First-principles data

At the rev-vdW-DF2 level, atomic O adsorbed on Rh(211) precovered with 1.7 hfac per nm² (1.78 nm² cell, hfac: hexafluoroacetylacetonate) (remark: this method missed its lab check on clean surfaces; the search may have missed a lower arrangement of the layer) shows an E_form using H2O gas and H2 gas as references of 0.12 eV.

At the r2SCAN level, interstitial H near the interfaces of the HfO2/SiO2 stack on Si(110) (1.7 Å into the amorphous SiO2 from interface 4, the lower (110) face of Si against SiO2, bonded to 1 O at charge +1, bonded to 2 Hf at charge -1, Fermi level at the VBM of Si, against H2 molecules) (remark: one site in one model; the H stays a proton, with its electrons on the stack's own atoms; a charge may be bound only by the small cell; not checked against measurements) shows an E_form(q = 0) of 1.89 eV.

According to rev-vdW-DF2, the CH3C(CH)NH2/Co(0001) adsorption system (remark: this method missed its lab check) has an energy of formation from CH4(g), NH3(g) and H2(g) of 2.08 eV.

At the HSE06 (relaxed in HSE06) level, chlorine substituting for oxygen in amorphous InGaZnO4 with a low density of 5.24 g/cm³ (mean over sites, Fermi level at the conduction band minimum, against ½Cl2 and ½O2) (remark: a learned potential made the glass; not checked against measurements; some of its traps are shallow in r2SCAN, and may ionise in a larger cell) shows an E_form, charge state -1 of 2.45 eV.

At the r2SCAN+rVV10//rev-vdW-DF2 level, SiBr3 on Si-terminated TaSi2(10-12) (remark: the same calculation in rev-vdW-DF2 missed its lab check) shows an energy of formation from HBr(g), SiH4(g) and H2(g) of -3.45 eV.

At the r2SCAN level, an O vacancy holding one H in amorphous Ga-Zn oxide (Ga:Zn = 1:5) (mean over sites, Fermi level at the conduction band minimum, against ½O2 and ½H2) (remark: a learned potential made the glass; not checked against measurements) shows an E_form, charge state +1 of 3.05 eV.

At the rev-vdW-DF2 level, Al/Ni-terminated NiAl(110) with adsorbed BC (remark: this method missed its lab check) shows an energy of formation from BH3(g), CH4(g) and H2(g) of 1.63 eV.

At the HSE06 level, interstitial O2 in a-In2O3 (at a site beside a void where it rests at charge 0 as a triplet O2 molecule, with O bonded to In at 2.50 Å, and O bonded to no metal, Fermi level at the conduction band minimum, against O2 gas) (remark: a learned potential made the glass; not checked against measurements, and a related check on crystals missed; without dispersion; one site in one model) shows an E_form, charge state 0 of 1.33 eV and an E_form, charge state -1 of 0.26 eV.

At the RPBE//rev-vdW-DF2 level, atomic C adsorbed on Mo(110) precovered with 10.7 O per nm² (1.12 nm² cell) (remark: the same calculation in rev-vdW-DF2 missed its lab check on clean surfaces; the layer has a lower arrangement that the search missed) shows an E_form using CH4 gas and H2 gas as references of 1.47 eV and a weakening of adsorption relative to the clean surface (positive if weaker) of 0.19 eV.

At the HSE06 level, an interstitial O2 molecule in a-InGaZnO of composition In:Ga:Zn = 2:1:2 (at a site beside a void where it rests at charge 0 as a triplet O2 molecule, with O bonded to Zn at 2.45 Å, and O bonded to no metal, Fermi level at the conduction band minimum, against O2 gas) (remark: a learned potential made the glass; not checked against measurements, and a related check on crystals missed; without dispersion; one site in one model; includes a lasting rearrangement of the glass) shows an E_form, charge state 0 of 1.58 eV.

At the r2SCAN+rVV10//rev-vdW-DF2 level, CH2CHCHNC adsorbate on Ni-terminated δ-Ni2Si(100) (lattice axes b < a < c) (remark: the same calculation in rev-vdW-DF2 missed its lab check) shows an energy of formation from CH4(g), NH3(g) and H2(g) of 5.39 eV.

At the rev-vdW-DF2 level, surface-bound MoO2(HCl)(NH2)Cl on (001)-oriented, Mo/N-terminated beta-phase Mo2N (remark: this method missed its lab check; some starts fell apart, so it may be short-lived) shows a ΔEf (vs. Mo(s), HCl(g), NH3(g), H2O(g), H2(g)) of -5.81 eV.

According to RPBE//rev-vdW-DF2, CH2CNC adsorbed on Ru(0001) (remark: the same calculation in rev-vdW-DF2 missed its lab check) has an energy of formation from CH4(g), NH3(g) and H2(g) of 5.18 eV.

According to rev-vdW-DF2, RuH2 on CsCl-structured RuSi(110), mixed Ru/Si termination (remark: this method missed its lab check) has a formation energy relative to Ru(s) and H2(g) of 0.76 eV.

At the HISS level, fluorine interstitial defect in a-In-Zn-O, In/Zn = 1/2 (at a site where it rests at charge -1 as a fluoride ion, with F bonded to Zn at 2.13 Å, Zn at 2.14 Å, In at 2.49 Å, Fermi level at the conduction band minimum, against ½F2) (remark: a learned potential made the glass; not checked against measurements; one site in one model) shows an E_form, charge state -1 of -3.95 eV.

According to HISS, V_O near the Al2O3/Al0.25Ga0.75N(0001) interface (4.8 Å into the amorphous Al2O3 from interface 1, the Ga face, (0001), of Al0.25Ga0.75N against Al2O3, at a site bonded to 3 Al, Fermi level at the VBM of Al0.25Ga0.75N, against O2 molecules) (remark: one site in one model; a nearby site is lower; a lower state of another sort isn't counted; not converged with the cell's size; a lower structure may be missing; not checked against measurements) has an E_form(q = +2) of 0.85 eV.

At the rev-vdW-DF2 level, adsorbed SiI2CH2CHCH2 on Ni–Si-terminated NiSi(010) (lattice constants ordered b < a < c) (remark: this method missed its lab check) shows a formation energy (gas-phase reference states: CH4, SiH4, HI, H2) of -1.60 eV.

According to rev-vdW-DF2, the SiH2CH3/TiSi2(021) adsorption system (C49 phase, Si outermost layer, axes ordered a < c < b) (remark: this method missed its lab check) has an energy of formation from CH4(g), SiH4(g) and H2(g) of -0.82 eV.

At the RPBE//rev-vdW-DF2 level, SiF3 adsorbed on the silicon-terminated (112) face of tetragonal MoSi2 already carrying 7.3 silicon adatoms per square nanometer (1.24 nm² cell) (remark: the same calculation in rev-vdW-DF2 missed its lab check on clean surfaces; the surface itself rearranges; the layer rearranges into a lower form than its reference; the search may have missed a lower arrangement of the layer) shows an energy of formation from HF(g), SiH4(g) and H2(g) of -3.74 eV and a weakening of adsorption relative to the clean surface (positive if weaker) of 0.21 eV.

According to r2SCAN, a substitutional nitrogen impurity (N_O) in amorphous In-Ga-Zn-O of composition In:Ga:Zn = 5:1:3 (at an O site originally bonded to Ga at 1.88 Å, In at 2.16 Å, In at 2.18 Å, In at 2.23 Å, Fermi level at the conduction band minimum, against ½N2 and ½O2) (remark: a learned potential made the glass; not checked against measurements, and a related check on crystals missed; a single hole may be bound too weakly; one site in one model) has an E_form, charge state 0 of 5.03 eV.

At the rev-vdW-DF2 level, AlH3Br on Al-terminated Al3Ta(110) (remark: this method missed its lab check) shows a formation energy, ΔE_form, using solid Al, HBr gas and H2 gas as references of -2.42 eV.

At the rev-vdW-DF2 level, Al(N(CH3)2)2Cp adsorbed on Al-terminated RuAl(100) (remark: this method missed its lab check) shows an energy of formation from gaseous Al(N(CH3)2)2Cp of -3.16 eV and a formation energy (reference phases: Al(s), CH4(g), NH3(g), H2(g)) of 6.07 eV.

According to r2SCAN, interstitial O in amorphous Ga-Zn oxide (Ga:Zn = 1:1) (at a site where it rests at charge 0 as a peroxide ion, with O bonded to Zn at 1.99 Å, Ga at 2.01 Å, and O bonded to Ga at 1.89 Å, Fermi level at the conduction band minimum, against ½O2) (remark: a learned potential made the glass; not checked against measurements, and a related check on crystals missed; a single hole may be bound too weakly; one site in one model; includes a lasting rearrangement of the glass) has an E_form, charge state -1 of -0.23 eV.

According to rev-vdW-DF2, adsorbed cyclo[C(CH2CH3)(Si)CHCHCHCH] on the Si-terminated NiSi2(111) surface (remark: this method missed its lab check) has an energy of formation from CH4(g), SiH4(g) and H2(g) of 6.30 eV.